First-principles data

* hexagonal SrPtSb (space group P-6m2), (11-20)-oriented surface, d_slab = 4.5 Å: HSE06 hybrid DFT (remark: doubtful: it includes the strain energy of another functional's geometry) surface energy 0.7 J/m^2
* cubic copper(I) tetracyanoborate (CuBC4N4) (space group P-43m), mercury replacing copper, site fraction 1/4: r2SCAN meta-GGA lattice parameter along the a axis 5.549 Å, doped-site bond distance d_avg, averaged over the 4 nearest neighbours 2.515 Å, ΔV_atom/V_atom 9.277 %
* monoclinic Sc4AsTe4 (space group C2/m): DFT (PBEsol) DOS near E_F (about ±0.4 eV) 0.331 states/eV per atom
* monoclinic Sc2In3GaN6 (space group C2/m), neutral gallium antisite on the indium site (site 1 of 2), 36-atom supercell, referenced to the pure elements: r2SCAN+D3(BJ) formation enthalpy -0.3 eV
* orthorhombic Fe4NiAl3 (space group Cmmm): DFT-LDA (remark: doubtful) θ_D from elastic constants 635.4 K
* NbPd (space group C2/m), (100) surface, 9.1 Å film: DFT-LDA (remark: doubtful: it includes the strain energy of another functional's geometry) surface energy 2.2 J/m^2
* tetragonal La2ScTe2S2 (space group I4/mmm): r2SCAN meta-GGA enthalpy of formation -2.0 eV/atom
* monoclinic barium iridate (BaIrO3) (space group C2/c), scandium replacing barium (10-fold site), site fraction 1/6: HSE12s DOS near E_F (about ±0.4 eV) 0.252 states/eV per atom
* Ba3SnS4 (space group Pmm2): PBE0 computed width of the largest electronic gap close to E_F 1.967 eV, computed energy separation between the highest filled and lowest empty states 1.967 eV
* ScGeBiTe4, antimony replacing tellurium (next to 3 Bi) in a sheet, site fraction 1/16: r2SCAN meta-GGA lattice parameter along the a axis 4.248 Å, thickness d from the bottommost to the topmost atom 10.89 Å, doped-site bond distance d_avg, averaged over the 3 nearest neighbours 2.965 Å, relative change in area per atom -0.963 %
* monoclinic MnFeAu4Pd3 (space group Cm): r2SCAN meta-GGA DOS near E_F (about ±0.4 eV) 0.479 states/eV per atom, electron spin polarization in an energy window around E_F -39.57 %, maximum spin magnetic moment on a single atom 4.316 μ_B, enthalpy of mixing ΔH_mix from the C2/m end members Mn2Au4Pd3 and Fe2Au4Pd3 -0.854 meV atom⁻¹
* trigonal SnGeSe3 (space group P-31m), aluminum replacing tin, site fraction 1/6: HSE06 hybrid DFT (remark: doubtful: it includes the strain energy of another functional's geometry) energy of substitution -1.5 eV
* Ca2Ru3O8 (space group P1): r2SCAN meta-GGA maximum spin magnetic moment on a single atom 1.303 μ_B
* tetragonal Co9Se8 (space group I4/mmm), neutral cobalt self-interstitial, 34 atoms/cell: DFT (PBEsol) DOS near E_F (about ±0.4 eV) 0.600 states/eV per atom, electron spin polarization in an energy window around E_F -8.32 %, net spin magnetisation per cell 0.966 μ_B, maximum spin magnetic moment on a single atom 0.830 μ_B
* orthorhombic Nb3Mo2Ru (space group Cmmm), (010)-oriented surface, d_slab = 6.7 Å: HISS workfunction 4.7 eV
* rhombohedral Hf2Ta5C7 (space group R-3m): MACE-MPA-0 (machine-learned potential) second-order elastic constant C44 246.1 GPa, VRH Poisson's ratio 0.239
* monoclinic MgV2Se4 (space group C2/m): PET-OMat-S (machine-learned potential) Voigt–Reuss–Hill shear modulus 35.32 GPa, E_VRH 86.40 GPa, VRH Poisson's ratio 0.223, longitudinal wave speed c_L in a polycrystal 4.297 km/s, transverse wave speed c_T in a polycrystalline solid 2.566 km/s, θ_D from elastic constants 313.9 K
* MgHfO3 (space group R-3), (10-11) surface, 17.5 Å film: HSE06 hybrid DFT electron affinity χ 2.0 eV
* orthorhombic Ca4CoNi3O4 (space group Fmmm): DFT (PBEsol) ρ_calc 4.511 g/cm^3, average nearest-neighbour interatomic distance 1.996 Å, lattice parameter along the a axis 7.083 Å, lattice parameter b 7.221 Å, unit cell dimension c 13.22 Å, avg. distance from Ni to its 2 NNs 1.795 Å
* tetragonal Co3PdNi3 (space group I4mm): EAM (force field) Voigt–Reuss–Hill shear modulus 63.96 GPa, E_VRH 170.5 GPa, second-order elastic constant C11 275.6 GPa, second-order elastic constant C12 89.79 GPa, second-order elastic constant C13 150.0 GPa, second-order elastic constant C33 201.7 GPa
* Cs2MoOF5, thin (100)-oriented layer, around 10 Å thick, {110} surface in the parent cubic setting, substitutional Cl on the outermost F sites: vdW-DF-cx electron affinity χ 4.2 eV
* monoclinic Co5Pt2 (space group C2/m): EAM (force field) bulk modulus B_0 200 GPa
* monoclinic Cr2ZrS4 (space group C2/m), (001)-oriented surface, d_slab = 10.8 Å: DFT (PBEsol) average nearest-neighbour interatomic distance 2.384 Å, slab thickness between the outermost nuclei 8.694 Å, shortest interatomic distance d_min 2.325 Å
* monoclinic ordered InP0.5As0.5 (space group Cm), (010)-oriented surface, d_slab = 6.3 Å: SevenNet-l3i5 (machine-learned potential) surface energy 0.5 J/m^2